DFT results

| Crystal | Symmetry | Method | Remark | E_mix (ref. WNb4 and TaNb4, both C2/m) [meV/atom] |
|---|---|---|---|---|
| triclinic TaWNb8 | P-1, #2 | optB88-vdW | doubtful: it includes the strain energy of another functional's geometry | -5.388 |